First-principles data

HSEsol run on cubic Al1 Hf1 Li1 Pt1 (space group F-43m, no. 216) finished: magnetization M = 0.00 μ_B/atom
r²SCAN run on orthorhombic Ca2 La4 N6 Ni3 (space group Immm, no. 71) (remark: the magnetic order is undecided) finished: magnetization M = 0.00 μ_B/atom